Computed values

Within DFT-HSE06, K2CrO3 in Cmc21 is found to have a computed E_g (direct) of 2.85 eV.

Within DFT-r2SCAN, DyCu4Al8 in I4/mmm is found to have a ρ_calc of 5.41 g/cc, a decomposition energy ΔE_d (compound minus competing phases) of -8 meV atom⁻¹ and an electronic DOS g(E_F) of 0.25 per eV per atom.

the barium gallium oxide Ba₃Ga₂O₆ in #14 was studied in DFT-HSE06, where its computed E_g (direct) equals 4.83 eV.

Within r2SCANh, the lanthanum lutetium indium oxide La₂₄LuIn₇O₄₈ in #8 is found to have a V/N of 16.4 Å^3/atom.